Calculated properties

a (101̄0)-oriented wurtzite magnesium telluride surface (film thickness 7.9 Å) was studied in DFT (PBEsol), where its ⟨dNN⟩ equals 2.719 Å, its geometric slab thickness excluding atomic radii equals 5.857 Å and its min. internuclear distance equals 2.677 Å.